Computed values

According to vdW-DF2, cubic PtZn3 (Pm-3m, no. 221) has a N(E) within ~0.4 eV of EF of 0.339 states/eV per atom. At the DFT-LDA level, orthorhombic Fe4PdNi5(110) (Pmmm, no. 47) (4.1 Å thick film) (remark: doubtful: it includes the strain energy of another functional's geometry) shows an E_surf of 2.80 J/m^2. At the HSE06 hybrid DFT level, the (110) surface of Li2ZnSi (F-43m) (8.5 Å film) (remark: doubtful) shows an E_vac − EF of 3.03 eV. At the HSE06 hybrid DFT level, tetragonal Ba3ZnN2O(110) (P4/mmm, no. 123) (11.5 Å thick film) shows an E_surf of 0.33 J/m^2.